DFT results

formula; symmetry; method; remark; adsorption energy of H less that of S by RPBE [eV]
Ca2Ni4Ge3P; P4mm, no. 99; RPBE; +2.32 eV on another face; 1.45